DFT results

crystal; space group; system; functional; remark; result
Sn3Ge7Si6; Cm, #8; neutral missing Sn atom (site 2 of 3), 32-atom cell, from the pure elements; PBEsol; -; E_f 1.62 eV
Mg5CuZn4; P4/mmm, #123; -; BEEF-vdW; -; density of electronic states g(E) within roughly 0.4 eV on either side of the Fermi level 0.291 states/eV per atom
neodymium(III) bromide (NdBr3); Cmcm, #63; two-dimensional crystal, 1 layer; HSE06+D3(BJ); -; calculated Eg 2.77 eV
MgSn5; P-62m, #189; neutral Sn-on-Mg antisite defect, 36-atom cell, Mg-rich; SevenNet-0 (machine-learned potential); -; E_f 0.11 eV
AgCuNiSn; P21/m, #11; -; HSE06; -; calculated Eg 0.00 eV
chalcopyrite AIS; I-42d, #122; Rh-on-Ag substitution, 25% Rh; r2SCAN+rVV10; -; "net magnetic moment of the simulation cell (spin only) 2.042 μB; largest local spin magnetic moment μ_spin 1.469 μB"
L21 HoAu2In(110) surface; -; 4.9 Å film; r²SCAN; doubtful: the cells may be in different spin or electronic states, so their differences needn't come from the stated change; magnetic moment 0.89 μB per atom
Ru3PtGeSi3; P4mm; (110) surface, 10.6 Å film; r2SCAN+SOC; doubtful: it includes the strain energy of another functional's geometry; E_surf 0.87 J/m^2
AgCdInSe3; Cm, #8; Na-on-Cd substitution, 1 in 6; HSE06; -; "calculated maximum gap around the Fermi energy 0.799 eV; calculated occupied-unoccupied gap 0.000 eV"
CdZn2STe2; P3m1, #156; -; HSE06; -; "unit-cell edge length a 4.291 angstrom; lattice parameter c 10.45 angstrom; density 5.286 g/cm3; mean nearest-neighbour distance 2.536 angstrom; shortest interatomic distance 2.344 angstrom"
Heusler Ni2MnSn(110) surface; -; 4.2 Å film; PBEsol; -; "density of electronic states g(E) within roughly 0.2 eV on either side of the Fermi level 0.788 states/eV per atom; degree of spin polarisation around EF -18.49 %; largest local spin magnetic moment μ_spin 3.691 μB"
Sc5RuAl4(110) surface; P4/mmm, #123; 7.0 Å film; r²SCAN; -; work function Φ 4.03 eV
Sc2ZnN; Cmcm; (001) surface, 13.3 Å film; GAM; doubtful: it includes the strain energy of another functional's geometry; E_surf 1.30 J/m^2
SrCaAg(110) surface; C2/m, #12; 4.0 Å film; HISS; -; work function Φ 2.60 eV
Mg5Hf3; P4/mmm; (110) surface, 4.4 Å film; HSEsol; doubtful: it includes the strain energy of another functional's geometry; E_surf 1.21 J/m^2
YScO2; R-3m, #166; neutral missing Sc atom, 28-atom cell; r²SCAN; -; "average outward movement of the atoms coordinating the defect site 0.213 angstrom; largest displacement of a host atom 0.213 angstrom"